Within GW (G₀W₀@PBE), wurtzite beryllium oxide is found to have a calculated VBM–CBM gap of 10.15 eV. Experimentally, it has a band gap of 10.5 eV.

Within MACE-MPA-0+D3(BJ) (machine-learned potential), In3GaSe4 (space group P3m1) is found to have a lowest zone-center optical phonon frequency (negative if imaginary) of 17.44 cm^-1.

Ba4CuCrO6 (space group Cmcm, No. 63) was studied in DFT-r2SCAN, where its maximum spin magnetic moment on a single atom equals 2.750 Bohr magnetons.

Within DFT-PBE, RuCu (space group P4/mmm, No. 123) is found to have a DOS within ~0.2 eV of EF of 1.440 states/eV per atom and an average Fermi velocity of 3.599 10⁵ m/s.